First-principles data

At the HSE06 ΔSCF on r2SCAN geometries level, a Ga atom (neighbours O at 1.82, 1.87 and 1.88 Å; H at 1.53 Å; nearest metal Ga at 3.02 Å; 1.53 Å from the defect) at an O vacancy holding one H (charge -1; as H on metal; the missing O was bonded to 1 In and 2 Ga; nearest metals Ga at 1.6 Å, In at 1.6 Å, Ga at 2.2 Å, In at 3.1 Å and Ga at 3.6 Å) in a-InGaZnO4 model prepared by cooling at 3 K/ps (remark: not checked against measurements; a learned potential made the glass; metals trap two of the electrons, and in HSE06 such forms are almost never as stable as charge +1; without the cell's charged background, about 0.2 eV higher per unit of positive charge) shows a Ga 2p binding energy relative to the average for gallium in the defect-free film of -0.69 eV.